First-principles data

## monoanion [Y(C3H2O4)2(H2O)5]⁻ in water solution, square antiprismatic, singlet, ligand bound by 3 carboxyl O; ligand, in any protonation state: malonate
ωB97M-V/SMD//B3LYP-D4 with no outer waters results
Wiberg bond order, Y–carboxyl O (minimum): 0.39
max WBI(Y–O_carboxyl): 0.42
smallest WBI between Y and a coordinated water molecule: 0.26
max Wiberg BO for Y–aqua bonds: 0.31